bare NiAl(110) surface, surface Al atom (bonded to 6 Ni and 4 Al, and to Cl of the adsorbate; 0.1 Å above the adsorbate-free surface's top heavy atom; one of 3 alike) beside reacted GeCl4 (split into Cl3Ge (on Al and Ni) and Cl (on Al and Ni)), areal coverage of 1.08 per square nanometer; r²SCAN ΔSCF on r²SCAN+rVV10 geometries (remark: its lab check passed, but had no case like this; its calibration, in a metal, may not carry over; other products may be lower); Al 2p3/2 binding energy (referenced to the Fermi level, calibrated to one measured line): 72.82 eV
bare (0001) surface of α-Al₂O₃, surface Al atom (bonded to 3 O, and to Br of the adsorbate; 0.4 Å above the adsorbate-free surface's top heavy atom; one of 3 alike) beside reacted SiBr4 (split into Br3Si (on Al and O) and Br (on Al)), areal coverage of 0.73 per square nanometer; r²SCAN ΔSCF on r²SCAN+rVV10 geometries (remark: its lab check passed, but had no case like this; its calibration, in a metal, may not carry over; other products may be lower); BE(Al 2p3/2) relative to E_vac of the surface prior to adsorption (single-line experimental calibration): 79.21 eV
bare RuAl(110) surface, surface Al atom (bonded to 6 Ru and 3 Al, and to Cl of the adsorbate; level with the adsorbate-free surface's top heavy atom) beside reacted HCl (split into Cl (on Al and Ru) and H (on Ru)), areal coverage of 1.00 per square nanometer; RPBE ΔSCF on r²SCAN+rVV10 geometries (remark: its lab check passed, but had no case like this; its calibration, in a metal, may not carry over; other products may be lower); Al 2p3/2 binding energy (referenced to the Fermi level, calibrated to one measured line): 72.35 eV
α-cristobalite SiO₂(101) surface with 4.9 F atoms per nm², Al atom (bonded to 2 C and Cl, and to F of the surface) of intact adsorbed AlMe2Cl, areal coverage of 0.61 per square nanometer; HSE06 ΔSCF on r²SCAN+rVV10 geometries (remark: its lab check passed, but had no case like this; its calibration, in a metal, may not carry over); BE(Al 2p3/2) relative to E_vac of the surface prior to adsorption (single-line experimental calibration): 79.65 eV
bare AlN(101̄0) surface, surface Al atom (bonded to 3 N, and to Br of the adsorbate; 0.1 Å above the adsorbate-free surface's top heavy atom) beside reacted HBr (split into Br (on Al) and H (on N)), areal coverage of 1.08 per square nanometer; r²SCAN ΔSCF on r²SCAN+rVV10 geometries (remark: its lab check passed, but had no case like this; its calibration, in a metal, may not carry over; other products may be lower); BE(Al 2p3/2) relative to E_vac of the surface prior to adsorption (single-line experimental calibration): 78.32 eV
clean Al(111) surface, surface Al atom (bonded to 9 Al, and to Hf of the adsorbate; level with the adsorbate-free surface's top heavy atom; one of 3 alike) beside the adsorbed product of the step HfCl4 → HfCl3* + Cl*, areal coverage of 0.91 per square nanometer; RPBE ΔSCF on r²SCAN+rVV10 geometries (remark: its lab check passed, but had no case like this; the product may have lower forms); Al 2p3/2 binding energy (referenced to the Fermi level, calibrated to one measured line): 72.48 eV; Al 2p3/2 CLS relative to the substrate component: -0.16 eV